Simulation summary

We ran SevenNet-l3i5 (machine-learned potential) on a neutral copper vacancy (V_Cu) in Sn2In2Cu (C2/c) (30-atom simulation cell, with respect to the elemental phases) and found that its formation energy is 0.21 eV.